First-principles data

According to r2SCAN+rVV10//rev-vdW-DF2, the reaction cyclo[C(C(C)(CH))CHCHC(CH2)CHCH]* → cyclo[C(CC)CHCHC(CH2)CHCH]* + CH* on Ru(0001) (remark: the same calculation in rev-vdW-DF2 missed its lab check) has a transition-state energy relative to the adsorbed reactant of 0.94 eV.

At the r2SCAN+rVV10 on rescaled r2SCAN geometries level, interstitial N in Ni3Si in Pm-3m (most stable site, N next to 6 Ni, N taken from N2 gas) (remark: not checked against measurements) shows an E_sol (no ZPE) of 1.89 eV and an energy of solution corrected for zero-point vibrations using r2SCAN frequencies of 1.95 eV.

At the r2SCAN + one-dimensional multiphonon theory with HSE06 coupling level, the point defect Mo_In in c-indium oxide (on In bonded to 6 O at 2.19 Å on average, magnetization 1 μB per cell at charge +2 and 2 μB per cell at charge +1, not the lowest-energy form at charge +2) (remark: from an extrapolated curve; other routes probably dominate; such values missed their lab check badly, and real capture can be far faster) shows a direct multiphonon electron capture cross-section at 300 K, charge state +2 of 3.6e-17 cm².

According to DFT (r2SCAN), an O atom (bonded to 2 In, 1 Ga and 1 Zn; 3.26 Å from the defect) at interstitial H (charge -1; as a hydroxyl; nearest metals Zn at 2.2 Å, Ga at 2.2 Å, Ga at 2.6 Å, Zn at 2.8 Å and In at 3.1 Å) in amorphous InGaZnO₄ (remark: not checked against measurements; a learned potential made the glass; metals trap two of the electrons, and in HSE06 such forms are almost never as stable as charge +1; includes a lasting rearrangement of the glass; without the cell's charged background, about 0.2 eV higher per unit of positive charge; with the core hole its sign may differ) has an O 1s BE shift (initial state only) vs. mean O BE of the defect-free film of 0.05 eV and an initial-state chemical shift of the O 1s XPS binding energy from the same atom's defect-free value of -0.33 eV.

At the RPBE//rev-vdW-DF2 level, N₂H₄(ads) on Mo(110) (remark: the same calculation in rev-vdW-DF2 missed its lab check) shows an adsorption energy E_ads (negative = bound) of -0.91 eV and a ΔEf [NH₃(g)/H₂(g) reference] of 1.10 eV.

At the HSE06 on r2SCAN geometries level, a single Mo interstitial in H-free a-SiOC containing 9% C (EF at midgap) (remark: not checked against measurements; the glass is a bond-switching model; no lower charge was tried) shows an equilibrium charge state of 0.00 e.

According to PBE0-D3(BJ)//ωB97X-D3(BJ), the gas-phase dissociation AlPhCl → AlPh + Cl (remark: not checked against measurements) has a bond strength (BDE, 0 K) of 3.72 eV.

At the r2SCAN+rVV10//rev-vdW-DF2 level, SiHF₂ adsorbed on the Si-terminated (101̄1) surface of hexagonal MoSi₂ (remark: the same calculation in rev-vdW-DF2 missed its lab check; the surface itself rearranges; a pose with a barely broken bond is lower; some starts fell apart, so it may be short-lived) shows an energy of formation from HF(g), SiH₄(g) and H₂(g) of -3.31 eV.

According to DFT (r2SCAN), Y on La's site next to a vacancy of La in hexagonal La2O3 in P-3m1 (in the lowest form on its migration path) (remark: a rival form or path lies close; not checked against measurements) has a lowest of the three principal elastic dipole components, charge -3, Fermi level pinned to the VBM (positive = lattice dilation) of -1.0 eV, a P2 (principal elastic dipole components ordered P1 ≤ P2 ≤ P3, positive = expansive), q = -3, EF = E_VBM of 5.9 eV and a highest principal component of the elastic dipole tensor, P_max (charge state -3, Fermi level at the valence band maximum, positive for expansion of the host) of 7.2 eV.

At the HSE06 on r2SCAN geometries level, interstitial Cu in a-SiN:H with 20 at.% H (charge q = +1, average of all cells) (remark: not checked against measurements; the glass is a bond-switching model; the guest binds to a flaw of the glass in some cells) shows an Em (10 Å, from lowest-energy site) of 1.36 eV.

According to PBEsol ΔSCF on r2SCAN+rVV10 geometries, a surface Hf atom (bonded to 6 O, and to N of the adsorbate; 1.8 Å below the adsorbate-free surface's top heavy atom) beside the adsorbed product of the step O-Hf(NMe2)3* → O-HfH(NMe2)2* + MeN=CH2 (earlier: Hf(NMe2)4 binds at O-H and loses NMe2 as HNMe2) on hydroxylated monoclinic HfO2(-111), with 2.3 terminal OH and 2.3 bridging OH per nm² (coverage 0.76 per nm²) (remark: its lab check passed, but had no case like this; its calibration, in a metal, may not carry over; the product may have lower forms; less sure for a transition metal in a compound) has a Hf 4f7/2 core-electron binding energy (CEBE) from the adsorbate-free substrate's vacuum level on a scale anchored to one measured line of 20.94 eV.

At the DD-RSH-CAM level, the point defect Mo_Ga in beta-gallium oxide (Wyckoff letter i, multiplicity 4, bonded to 4 O, mean bond length 1.85 Å) shows a FWHM at 300 K of the luminescence from electron capture by a centre of charge +3 of 0.82 eV.

According to LAK on r2SCAN geometries, an O atom (bonded to 4 In at 2.14 to 2.24 Å) in amorphous In-Zn-O with In:Zn = 1:1 (pristine structure from quench run 2) (remark: such values missed their lab check; a learned potential made the glass) has an oxygen-17 quadrupolar coupling C_Q of -1.96 MHz.

According to HSE06 ΔSCF on r2SCAN geometries, interstitial Pt in wurtzite GaN in P63mc (charge 0, atom: N with 4 Ga at 1.86 to 1.97 Å, 3.2 Å from the defect) (remark: such values missed their lab check) has a ΔEB(N 1s) relative to the perfect crystal of 0.21 eV.

According to r2SCAN+rVV10, sulfur atom bound to the bare rhodium(111) surface (θ = 1.01 nm⁻²) (remark: this method missed its lab check) has an adsorption energy (negative if bound) of -5.74 eV.

According to LAK, YReB₄ in Pbam (structure optimized with r2SCAN, axes chosen so that b > a > c) has a ρ₀λ product along a (constant mean free path approximation) of 22.6 ×10⁻¹⁶ Ω m², a resistivity–mean free path product for transport along b, constant-λ approximation of 46.2 ×10⁻¹⁶ Ω m², a resistivity–mean free path product for transport along c, constant-λ approximation of 30.1 ×10⁻¹⁶ Ω m² and a resistivity-mean free path product ρλ in the constant-λ approximation (from the orientationally averaged conductivity) of 30.3 ×10⁻¹⁶ Ω m².